Simulation summary

Within r2SCAN+D3(BJ)-ATM, GaCsGeSeS3 (space group P1) (remark: doubtful: it includes the strain energy of another functional's geometry) is found to have a formation energy of -0.8 eV per atom.
LiCu2VSe2S2 (space group P2) was studied in DFT-LDA, where its volume equals 21 Å³ per atom.
K2BiIO6 (space group Fm-3m) was studied in r2SCAN meta-GGA (remark: doubtful: two programs disagree under PBEsol), where its formation energy equals -1.3 eV per atom.
Within HSE06 hybrid DFT, MgZnSn2As4 (space group I-4) (on the lattice of MgCdSn2As4) is found to have a calculated smallest direct gap of 0.609 eV.